DFT results

When Fe4Ni5 in I4/mmm, No. 139 is calculated with MACE-MPA-0 (machine-learned potential), the V/N is 11.4 Å³ per atom.
We ran HSE06 on As2CrMo in Pmc21, No. 26 (at a pressure of 8 GPa) and found that its V/N is 14.2 Å³ per atom.
We ran MACE-MPA-0+D3(BJ) (machine-learned potential) on F3P in Ama2, No. 40 (at a pressure of 4 GPa) (remark: doubtful: it relaxed to a cell whose proportions differ from the given one's by over 8%) and found that its V/N is 14.7 Å³ per atom.
When MgS6Sc2Si in R-3, No. 148 is calculated with HSE06, the V/N is 19.4 Å³ per atom.
When RhTa in P4/nmm, No. 129 is calculated with SCAN+rVV10, the V/N is 15.7 Å³ per atom.
We ran PET-OMat-S (machine-learned potential) on Ca2Co2CuO5 in Amm2 (+1% biaxial strain in the (001) plane) and found that its V/N is 12.5 Å³ per atom.
We ran SevenNet-l3i5 (machine-learned potential) on Ag2Au2Ti7Zr in I4mm, No. 107 (+1.5% equibiaxial strain in (001)) and found that its V/N is 17.9 Å³ per atom.
When HInS in Pm, No. 6 is calculated with HSE06+D3, the V/N is 22.6 Å³ per atom.